compound	space group	system	method	remark	result	experiment
LiRuGe4	I4/mcm	-	r2SCAN	-	formation enthalpy -0.19 eV per atom	-
rhombohedral AuSiP	R3m, No. 160	-	HSE06	-	calculated band-gap energy 1.38 eV	-
α-lithium ditellurite	-	-	r2SCAN+D4	-	density ρ 4.70 g/cm^3; decomposition energy (negative if stable) -4 meV atom⁻¹	-
hexagonal tungsten dinitride (WN2)	P6422, No. 181	-	HSE06	-	calculated direct band gap 1.79 eV; calculated fundamental gap including spin–orbit effects 1.61 eV; density ρ 5.68 g/cm^3; decomposition energy (negative if stable) 227 meV atom⁻¹	WN2 (hexagonal): density 7700 kg/m³
rhombohedral Er2CO	R-3m, No. 166	-	r2SCAN	4f moments left out	net spin moment 0.00 Bohr magnetons per atom	-
hexagonal YZn3P3 (10-11)	P63/mmc, No. 194	-	r2SCAN	may be polar	γ_surf 0.90 J/m2	-
rhombohedral Ta7V6	R-3m, No. 166	-	r2SCAN	-	elongation of the equilibrium crystal habit 1; flatness of the Wulff polyhedron 1.02; area fraction of the dominant facet family in the Wulff shape 24 %; average surface energy of the equilibrium crystal shape 2.80 J/m2; formation energy E_f of 5 nm NPs 0.284 eV per atom; Wulff shape sphericity Ψ 0.98	-
tetragonal Pr2NbSbO8	I-4m2, No. 119	-	r2SCAN	-	density ρ 5.33 g/cm^3; decomposition energy (negative if stable) 115 meV atom⁻¹	-
LiNbO3-type MgTiO3	R3c	-	r2SCAN+rVV10	-	formation enthalpy -3.27 eV per atom	MgTiO3 (R-3): formation enthalpy -1571.1 kJ/mol (298 K)
hexagonal MnNiGe	P63/mmc	-	r2SCAN	-	net spin moment 0.00 Bohr magnetons per atom	-
monoclinic Hf5ZrN6	C2/m, No. 12	-	r2SCAN	-	modulus of rigidity (G) 165 GPa; Young's modulus 413 GPa	-
full-Heusler Fe2NbGa	Fm-3m	-	r2SCAN	-	V/N 13.5 Å³/atom	-
orthorhombic silver nitrite (AgNO2)	Imm2, No. 44	-	r2SCAN+rVV10	-	density ρ 4.99 g/cm^3; decomposition energy (negative if stable) 103 meV atom⁻¹; cohesion energy 3.60 eV per atom	density 4.45 g/cm³ (293 K)
Ca5Al2Sb6	Pbam	(110) surface	r2SCAN+rVV10	-	γ_surf 0.75 J/m2	-
MgW15Rh48	Fmm2	-	r2SCAN	-	V/N 14.1 Å³/atom	-
orthorhombic GdV2O4	Imma, No. 74	-	HSE06	-	highest magnetic moment on any atom 6.84 μ_B; net magnetization 1.02 T; energy of the lowest non-ferromagnetic order relative to the ferromagnetic state -63 meV per magnetic atom	-
Sr4Zr4O11	Pm	interstitial Cu	r2SCAN	may include the filling of a band	binding energy (BE) of one additional Cu atom -2.82 eV	-
petedunnite (CaZnSi2O6)	C2/c	interstitial Ag	r2SCAN	-	binding energy (BE) of one additional Ag atom -3.60 eV; effective volume of one added silver atom 52.5 Å³; Ag-induced change in net cell magnetic moment (one atom added) 0.96 μ_B	-
Pb8MnGe7F48	P-1	-	PBE0	-	density ρ 4.98 g/cm^3; decomposition energy (negative if stable) -2 meV atom⁻¹	-
rhombohedral CaZr4Se8	R-3m, No. 166	-	r2SCAN+rVV10	-	V/N 25.9 Å³/atom	-
tetragonal NaCu9Ge4	I4/mcm, No. 140	-	r2SCAN	-	net spin moment 0.00 Bohr magnetons per atom	-
monoclinic Mg3In2Se6	Cc, No. 9	-	r2SCAN	-	formation enthalpy -1.10 eV per atom	-
monoclinic SiTeS	P21/c, No. 14	-	DD-r2SCANH with spin-orbit coupling	-	smallest vertical gap relative to the band gap E_g, both from DD-r2SCANH 0.08 eV	-
WPd7	I4/mmm	-	PBEsol	-	formation enthalpy -0.10 eV per atom	-